| compound | symmetry | method | remark | result |
|---|---|---|---|---|
| RhPdZnAl | P4mm | DFT (r2SCAN) | metallic, and in good metals electrons carry most of the heat | electronic heat conductivity λe at 300 K by the Wiedemann–Franz–Lorenz law 110 W m-1 K-1; Pugh ratio (K/G) 2.51; speed of longitudinal sound waves 5.54 km/s; shear-wave speed cs 2.82 km/s; Debye sound velocity vD 3.17 km/s; θ_Debye 395 K; minimum phonon thermal conductivity 1.1 W m-1 K-1 |
| Fr2ScTe3 | Cmcm | r²SCAN+rVV10 | - | light transmittance τv of a 10 nm layer 84 %; hyperbolic bandwidth 1.46 eV; mean ε2 over 800–2500 nm (interband only, no Drude term) 0.14 |
| Sr2MgZn3Al4 | P-4m2 | DFT (r2SCAN) | - | reflectance at 450 nm 56 %; reflectance at 550 nm 56 %; reflectance at 633 nm 59 %; reflectance at 650 nm 58 % |
| Ba6RhPd2Pt | R3 | DFT (r2SCAN) | - | dNN(Ba–Rh) 3.06 Å; dNN(Ba–Pt) 3.15 Å; dNN(Ba–Pd) 3.18 Å |
| Mn3CuAl4 | P4/mmm | DFT (r2SCAN) | - | max. atomic-sphere spin moment ms 3.13 μB |
| FrPdH | Cmcm | r²SCAN + spin-orbit coupling | - | spin splitting ΔEVB 0.00 meV; coefficient α of the SOC-induced valence-band spin splitting 0.00 eV Å; conduction band spin-splitting energy 0.00 meV; linear spin-splitting coefficient of the conduction band 0.00 eV Å |
| SrLaSi4N7 | P63mc | r²SCAN shifted to the HSE06 gap | - | no(589 nm) 2.19; nc(589 nm) 2.20 |
| Rb3AgCd2F9 | P-3m1 | DFT (r2SCAN) | - | magnetic moment 0.07 μ_B/atom |